Simulation summary

Compound, Space group, Case, Method, Remark, Result, experiment
cubic perovskite barium titanium oxide, -, biaxially strained by +3% in the (001) plane, PBEsol, -, direction-averaged hole mass m_h (harmonic mean) 1.171 m₀, -
BiLiCs2Br6, Fm-3m, uniaxially strained by +1% along [111], PBEsol, -, direction-averaged hole mass m_h (harmonic mean) 1.446 m₀; strain energy per atom 0.234 meV atom⁻¹; uniaxial normal stress (compression negative) 0.242 GPa, -
ordered Hf0.25Ti0.75O2, Cmmm, -, WC, -, direction-averaged hole mass m_h (harmonic mean) 2.517 m₀, -
KBiTi2O6, Pmm2, -, PBEsol+U, doubtful, direction-averaged hole mass m_h (harmonic mean) 1.512 m₀, -
Ti2LaLiO6, I-42m, -, BLYP, -, direction-averaged hole mass m_h (harmonic mean) 2.278 m₀, -
GaP (gallium monophosphide), -, uniaxially strained by +2% along [110], PBE+D3, -, direction-averaged hole mass m_h (harmonic mean) 0.208 m₀; strain energy per atom 3.223 meV atom⁻¹; uniaxial normal stress (compression negative) 2.550 GPa, unstrained GaP (F-43m): hole mass = 0.5 m_e (mean value)
CdSnO3 (cadmium metastannate), R32, biaxially strained by +1.5% in the (11-20) plane, PBE, doubtful, direction-averaged hole mass m_h (harmonic mean) 1.687 m₀, -
HfSi3C4, P3m1, at 15 GPa, PBE, -, direction-averaged hole mass m_h (harmonic mean) 2.409 m₀, -
InAl2BN4, Cm, -, optB88-vdW, doubtful, direction-averaged hole mass m_h (harmonic mean) 0.861 m₀, -
Si3CO8, C2/m, -, optB86b-vdW, -, direction-averaged hole mass m_h (harmonic mean) 1.579 m₀, -
ordered Ba0.5Sr0.5Hf0.5Ti0.5O3, Pmmm, "(100)-plane biaxial strain: +2%, cell clamped out of plane", PBEsol, doubtful, direction-averaged hole mass m_h (harmonic mean) 1.316 m₀, -
ordered Sn0.25Si0.75C, P-43m, biaxially strained by -1% in the (111) plane, GFN1-xTB (tight binding), doubtful, direction-averaged hole mass m_h (harmonic mean) 1.069 m₀, -
ordered Mo0.5W0.5S0.5Se1.5, P3m1, -, LDA, -, direction-averaged hole mass m_h (harmonic mean) 0.916 m₀, -
beta-indium(II) selenide, -, -, r2SCAN+rVV10, -, direction-averaged hole mass m_h (harmonic mean) 0.221 m₀; shear modulus (VRH average) 15.12 GPa; Young's modulus (Voigt–Reuss–Hill average) 38.42 GPa; elastic modulus C11 70.06 GPa; elastic modulus C12 23.69 GPa, InSe (hexagonal): hole mass = 0.5 m_e (in the basal plane)
InKP2S7, C2, biaxially strained by -3% in the (010) plane, r²SCAN, -, direction-averaged hole mass m_h (harmonic mean) 1.329 m₀; strain energy per atom 7.505 meV atom⁻¹; half-trace of the in-plane stress tensor (compression negative) -1.577 GPa, -
Li2H2SeO5, P2_1, uniaxially strained by -2.4% along [001], PBEsol, doubtful, direction-averaged hole mass m_h (harmonic mean) 5.965 m₀, -
InGaS2, P63mc, -1.5% biaxial strain in the (0001) plane, PBE+D3(BJ), -, direction-averaged hole mass m_h (harmonic mean) 0.359 m₀; strain energy per atom 4.032 meV atom⁻¹; half-trace of the in-plane stress tensor (compression negative) -1.745 GPa, -
LiSbHf2O6, I-42m, -, PBE, -, direction-averaged hole mass m_h (harmonic mean) 1.434 m₀, -
KLaSn2O6, P4/mmm, -, PBE, doubtful, direction-averaged hole mass m_h (harmonic mean) 2.436 m₀, -
ordered Mg0.25Zn0.75S, Pmm2, biaxially strained by +1% in the (001) plane, PBE, -, direction-averaged hole mass m_h (harmonic mean) 0.499 m₀; strain energy per atom 0.962 meV atom⁻¹; half-trace of the in-plane stress tensor (compression negative) 0.730 GPa, -
AlB2N3, P6_3/mmc, at 6 GPa, PBEsol, doubtful, direction-averaged hole mass m_h (harmonic mean) 1.187 m₀, -
HfZr3O8, Amm2, -1.5% biaxial strain in the (001) plane, PBE, doubtful, direction-averaged hole mass m_h (harmonic mean) 1.262 m₀, -
GaBiO3, C2/m, -, r²SCAN, -, direction-averaged hole mass m_h (harmonic mean) 1.791 m₀, -
ordered HgBeS1.5Se0.5, P3m1, -, r²SCAN, -, direction-averaged hole mass m_h (harmonic mean) 0.394 m₀, -
AlBN2, Pmm2, at 2 GPa, LDA, doubtful, direction-averaged hole mass m_h (harmonic mean) 2.482 m₀, -
ordered ZnSn0.5Ge0.5O3, R3, biaxially strained by +1.6% in the (0001) plane, vdW-DF-cx, -, direction-averaged hole mass m_h (harmonic mean) 3.364 m₀, -
ordered Sn0.2Si0.8C, Cm, -, optB88-vdW, -, direction-averaged hole mass m_h (harmonic mean) 0.625 m₀, -
AlGa2LuO6, R3, -, LDA, -, direction-averaged hole mass m_h (harmonic mean) 1.992 m₀, -
ordered SnPtS3.5Se0.5, P3m1, biaxially strained by -0.75% in the (0001) plane, PBE+D3(BJ), -, direction-averaged hole mass m_h (harmonic mean) 1.563 m₀; strain energy per atom 1.277 meV atom⁻¹; half-trace of the in-plane stress tensor (compression negative) -1.337 GPa, -
ordered CdGe0.5Si0.5O3, R3, -, r²SCAN, doubtful, direction-averaged hole mass m_h (harmonic mean) 2.220 m₀, -
Ta2ZrHgO8, Cm, -, PBE, doubtful, direction-averaged hole mass m_h (harmonic mean) 2.130 m₀, -
Cd2HgS2Se, Imm2, -, PBE, doubtful: the gap is so narrow that the bands may be inverted, direction-averaged hole mass m_h (harmonic mean) 0.112 m₀, -